Formula & Space group & System & Functional & Remark & Result \\
\hline
Sb adatom on free-standing O-doped 1H-MoSe$_2$ monolayer (one upper-face Se replaced by O) & - & where it lands from above, in a periodic sheet of 81 atoms & r2SCAN+rVV10 & - & highest filled level relative to the vacuum (on the atom's side) -5.33 eV; lowest empty level relative to the vacuum (on the atom's side) -4.09 eV \\
AlN(10-10), with one NH2 on each top Al and one H on each top N, after replacing 2.2 NH2 per nm² by Cl & - & 0.93 nm² cell & RPBE//r2SCAN+rVV10 & - & shift of the vacuum level from the unmodified surface (against the potential deep in the slab) 0.85 eV \\
bare Ru(0001) surface & - & reaction Ru(EtCp)2 → C14H17Ru* + H* (by C-H scission; Ru(EtCp)2 = bis(ethylcyclopentadienyl)ruthenium) at a full inhibitor layer of N,N-dimethylaniline (bound by PhNMe2 → C8H10N* + ½ H2; 1.9 per nm²), 1.57 nm² cell, gas at 10 Pa & transition-state theory on rev-vdW-DF2//r2SCAN+rVV10 & not checked against measurements; with estimated vibrations & Arrhenius activation energy of the reaction from the adsorbed state (250 °C) 1.29 eV; log10 of the rate constant of the reaction from the adsorbed state in s⁻¹ (250 °C) 0.4; log10 of the reverse rate constant in s⁻¹ (250 °C) 11.0; log10 of the reaction probability per collision (250 °C) -11.9 \\
a free-standing (-111) film of 5 cation layers cut from monoclinic (P21/c) Hf0.5Zr0.5O2 & - & Hf and Zr in alternate planes, with 4 × (O added as a peroxide) on each face per 44 Å² cell & r2SCAN on r2SCAN+rVV10 geometries & not checked against measurements & surface energy (mean of both faces, relative to the crystal and free O2 at 0 K) 2.19 J/m²; energy relative to the bulk monoclinic (P21/c) phase and free O2 at 0 K 600.2 meV per cation; energy change from the bare film (per O added as a peroxide, taking up O2, negative if favorable) 0.680 eV; magnitude of the difference between its faces' vacuum levels 0.05 eV \\
bond scission of adsorbed CH$_3$CNHCH$_3$ that gives CH$_3$CNHCH$_2$* and H* on iridium (111) & - & - & harmonic transition-state theory on RPBE//rev-vdW-DF2 & - & log10 of the forward rate constant in s⁻¹ (200 °C) 5.6; log10 of the forward rate constant in s⁻¹ (300 °C) 7.1; log10 of the forward rate constant in s⁻¹ (400 °C) 8.1; log10 of the backward rate constant in s⁻¹ (300 °C, per site at unit coverages) 3.9 \\
amorphous SiO$_2$ with 4.1×10¹⁴ OH/cm² & - & reaction O-[C5H13O2Si]* + RuCp2 → O-Ru(C5H5)* + [C5H13O2Si]C5H5 (RuCp2 = bis(cyclopentadienyl)ruthenium) at a full inhibitor layer of trimethoxy(propyl)silane (bound by Si(nPr)(OMe)3 + H* → SiC5H13O2* + CH4O; 2.8 per nm²), less one molecule per cell,, 1.45 nm² cell & HSE06-D3(BJ)//r2SCAN+rVV10 & not checked against measurements; one patch of a glass that a learned potential made; the separated products may be too high; the slab has a lower form & reaction energy (from the separated reactants to the separated products) 3.56 eV \\
partially F-substituted Si(110):H (one H per top Si atom, 9.6 H nm⁻² exchanged for F) & - & reaction H(surface) + 1/2 F2(g) → F(surface) + 1/2 H2(g), 1.25 nm² cell & r2SCAN+rVV10 & this method missed its lab check on metals & mean reaction energy (from zero up to this coverage) -3.77 eV \\
neutral N atom interacting with a neutral Sc atom in vacuum & - & lowest electronic state found, relative to the separate atoms & scalar-relativistic CCSD(T) & not checked against measurements & interaction energy (0.35 Å apart) 944.1 eV; interaction energy (0.4 Å apart) 685.1 eV; interaction energy (0.45 Å apart) 512.7 eV; interaction energy (0.6 Å apart) 217.0 eV; interaction energy (0.7 Å apart) 120.1 eV; interaction energy (0.8 Å apart) 65.94 eV \\
monoclinic HfO2 & P21/c & N on O's site next to N on O's site, charge +2, spin 1, on the O site with 3 Hf at a mean 2.08 Å and the O site with 3 Hf at a mean 2.08 Å, about C1 symmetry, nucleus: N with 1 N at 1.27 Å and 2 Hf at 2.22 to 2.26 Å, part of the defect and with the most spin & r2SCAN on HSE06 geometries & in a test radical the isotropic part was over 25% off the all-electron value & isotropic ¹⁴N hyperfine coupling a 24.0 MHz; axial ¹⁴N hyperfine coupling b (A∥ = a + 2b) -11.5 MHz \\
a-Al$_2$O$_3$ with OH coverage of 7.2 nm⁻² & - & C atom (bonded to 2 H, C and Si) of intact adsorbed Si(nPr)Cl3, coverage 0.90 per nm² & HSE06 ΔSCF on r2SCAN+rVV10 geometries & its lab check passed, but had no case like this; one small patch, and a learned potential made the glass; the surface is metastable, as it has a lower form; at best metastable, as a reacted form is lower; a bond of the surface opens & core-level C 1s binding energy (from the vacuum level of the adsorbate-free surface, calibrated to one measured line) 289.34 eV \\
the gas-phase protolysis CoCp2 + CH3OH → Co(CH3O)Cp + CpH & - & - & ωB97X-D3(BJ) & - & reaction entropy at 298 K and 1 bar 53.2 J/(mol K); zero-point contribution to the reaction enthalpy -2.4 kJ/mol \\
otherwise bare Si(001)-2×1 surface with a full top layer of Sb atoms & - & reaction Ge (adatom) + Sb (top layer) → Ge (top layer) + Sb (adatom) (an adatom's exchange into the top layer), 2.36 nm² cell & rev-vdW-DF2//r2SCAN+rVV10 & not checked against measurements & activation barrier 0.76 eV; reverse barrier 0.46 eV \\
binding of F⁻ to [ZnF$_2$(H$_2$O)$_4$] in water to give [ZnF$_3$(H$_2$O)$_2$]⁻ and 2 H$_2$O & - & - & ωB97M-V/C-PCM//B3LYP-D4 with no outer waters & the same calculation in ωB97M-V/SMD missed its lab check & log10 of the binding constant at 25 °C 11.3 \\
cyclo[CH(O)CHCH$_2$CH$_2$CHCH]* + * → cyclo[CH(O)CHCH$_2$CHCHCH]* + H* over Rh(211) & - & - & harmonic transition-state theory on optB88-vdW//rev-vdW-DF2 & the same calculation in rev-vdW-DF2 missed its lab check on barriers & log10 of the forward rate constant in s⁻¹ (200 °C) 9.8; log10 of the forward rate constant in s⁻¹ (300 °C) 10.3; log10 of the forward rate constant in s⁻¹ (400 °C) 10.6; log10 of the backward rate constant in s⁻¹ (300 °C, per site at unit coverages) 4.8 \\
gaseous PtF4⁺ & - & quartet, cation of: platinum tetrafluoride & r2SCAN-D4//ωB97X-D3(BJ) & the doublet is spin-contaminated, so the true gap may differ much & electronic energy of the doublet relative to the quartet 0.35 eV \\
low-density amorphous InGaZnO$_4$ (5.53 g/cm³) & - & O atom (neighbours Zn at 2.05 Å (which has 4 O), In at 2.12 Å (5 O), In at 2.18 Å (3 O), In at 2.22 Å (6 O); 2.9 Å from the defect) at an O vacancy holding one H (charge 0; as H on metal; the missing O was bonded to 3 In and 1 Ga; nearest metals Ga at 1.9 Å, In at 2.3 Å, In at 2.5 Å, In at 2.8 Å and In at 2.9 Å) & LAK on r2SCAN geometries & a learned potential made the glass; this form is never the stable one in HSE06 & net s spin on the atom (in its PAW sphere) 0.006 electrons; net p spin on the atom (in its PAW sphere) 0.063 electrons \\
HfCl4 adsorbed on bare rutile TiO2(110) & - & coverage 0.87 per nm², intact & RPA+rSE@PBEsol//r2SCAN+rVV10 & not checked against measurements; depends on the slab's thickness; at best metastable, as a reacted form is lower in r2SCAN+rVV10 & adsorption energy (negative if bound) -2.88 eV \\
a-InGaZnO (In:Ga:Zn = 1:4:1) & - & O atom (bonded to 3 Ga; 2.84 Å from the defect) at interstitial H (charge +1; as a hydroxyl; nearest metals Ga at 2.4 Å, Ga at 2.5 Å, Ga at 2.6 Å, Ga at 2.6 Å and In at 2.7 Å) & HSE06 on r2SCAN geometries & such values missed their lab check; a learned potential made the glass & quadrupole coupling C_Q of ¹⁷O 4.64 MHz \\
Cl added to a threefold-coordinated C atom (bonded to three Si) near the interface of SiO$_2$ with the polar surfaces of 4H-SiC & - & 1.0 Å into the 4H-SiC from interface 2, the C face, (000-1), of 4H-SiC against SiO2 & HISS & one site in one model; shallow levels aren't counted; a lower structure may be missing & stable charge across the gap of 4H-SiC 0.00 e \\
gaseous Ca(iPr-amd)2 & - & iPr-amd: N,N'-diisopropylacetamidinato & PBE0-D3(BJ) & - & Ca-N distance (centre to ligand) 2.322 Å; intrinsic atomic orbital charge on the central Ca 1.74 e; Bader charge on the central Ca 1.60 e \\
NH$_2$* + O* → NH* + OH* on NiAl(110) (Al/Ni termination) & - & - & r2SCAN+rVV10//rev-vdW-DF2 & the same calculation in rev-vdW-DF2 missed its lab check; a lower minimum lies just before the saddle & activation barrier from the separately adsorbed reactants 1.00 eV \\
[Al(NO$_2$)(H$_2$O)$_5$]2+ in water & - & octahedral, singlet, ligand bound by 1 O; ligand, in any protonation state: nitrite & B3LYP-D4/C-PCM with no outer waters & - & highest harmonic wavenumber 3806 cm-1 \\
bare W(110) surface & - & SiH3(NSi2H6) adsorbed on a full inhibitor layer of (dimethylamino)trimethylsilane (bound by SiMe3(NMe2) → SiC5H14N* + ½ H2; 2.0 per nm²), less one molecule per cell,, 1.48 nm² cell & optB88-vdW//r2SCAN+rVV10 & not checked against measurements & molecular adsorption energy (negative if bound) -5.45 eV \\
bare Cu(111) surface & - & reaction HfCl4 → HfCl3* + Cl* at a full inhibitor layer of diethyl sulfide (bound by Et2S → C4H9S* + ½ H2; 2.7 per nm²), 1.48 nm² cell & optB88-vdW//r2SCAN+rVV10 & not checked against measurements; a higher saddle may lie on the way; the inhibitors move aside, over an unknown barrier & transition-state energy (relative to the separated reactants) -0.47 eV; activation barrier (from the adsorbed state) 0.37 eV; shift of the transition-state energy by the inhibitor (inhibited less uninhibited surface, each at its best site) 0.23 eV \\
W adatom on Ag(111) & - & - & GGA-PBEsol & the same calculation in r2SCAN+rVV10 missed its lab check on barriers & hopping diffusion barrier in the easiest direction 0.033 eV \\
gaseous MoO(OiPr) & - & name: isopropoxooxomolybdenum & ωB97M-V//ωB97X-D3(BJ) & not checked against measurements & adiabatic electron affinity 1.05 eV \\
gas-phase reaction Zr(tBu)Cl3 → ZrHCl3 + Me2C=CH2 & - & - & r2SCAN-D4//PBE0-D3(BJ) & not checked against measurements; the saddle lies below the separated products & activation enthalpy at 298 K (one step) 115.3 kJ/mol \\
titanium aluminide & P4/mmm & suspended 0.47 nm diameter [110]-oriented nanowire, indices of the four-atom cell, 3 atoms per repeat, as Al2Ti & r2SCAN meta-GGA & not checked against measurements; the relaxation wasn't fully converged; magnetic here, unlike the bulk, perhaps spuriously & excess energy over the bulk crystal (0 K, surplus atoms referred to Al metal) 1.638 eV/atom; excess energy per nominal surface area (0 K, surplus atoms referred to Al metal) 1.91 J/m² \\
rock-salt magnesium oxide & - & indium substituting for magnesium, charge +1, no free-carrier scattering, 1e20 defects/cm³ & HSE06 (partly with r2SCAN force constants) + T-matrix and Boltzmann transport & the same calculation in r2SCAN missed its lab check on dopants that give free carriers; the defect's scattering is probably a little low & lattice thermal conductivity at 300 K (free paths limited by boundaries to 20 nm) 16.8 W/(m K); lattice thermal conductivity at 300 K (free paths limited by boundaries to 100 nm) 25.5 W/(m K); lattice thermal conductivity at 300 K (free paths limited by boundaries to 1000 nm) 33.2 W/(m K) \\
oxygen vacancy near the interface of (0001)-oriented Al$_{0.25}$Ga$_{0.75}$N with Al$_2$O$_3$ & - & 1.1 Å into the amorphous Al2O3 from interface 1, the Ga face, (0001), of Al0.25Ga0.75N against Al2O3, total charge +1, reaction: H in the O vacancy → the vacancy + H on a nearby anion & HSE06 hybrid DFT & one path at one site in one model; the products have a lower arrangement; not checked against measurements & reverse barrier 0.04 eV; reaction energy (final less initial state) 2.26 eV \\
Mo(110) surface with a 1/2 ML (2×1) oxygen overlayer in threefold sites & - & C atom (in C4H10AlO; bonded to 3 H and Al) of reacted AlMe2(OiPr) (split into C4H10AlO (on Mo and O) and CH3 (on Mo)), coverage 0.89 per nm² & PBEsol ΔSCF on r2SCAN+rVV10 geometries & its lab check passed, but had no case like this; other products may be lower; the hole is probably overscreened in this small cell & core-level C 1s binding energy (from the Fermi level, calibrated to one measured line) 284.37 eV \\
gas-phase reaction Ti(C5Me5)(OMe)3 + H2O → Ti(C5Me5)(OH)(OMe)2 + MeOH & - & - & transition-state theory on ωB97M-V//PBE0-D3(BJ) & not checked against measurements; the barrier from the reactants' complex may be much higher & log10 of the rate per molecule in s⁻¹ under 100 Pa of the co-reactant (200 °C) -0.9; log10 of the rate per molecule in s⁻¹ under 100 Pa of the co-reactant (300 °C) -0.4; log10 of the rate per molecule in s⁻¹ under 100 Pa of the co-reactant (400 °C) -0.1 \\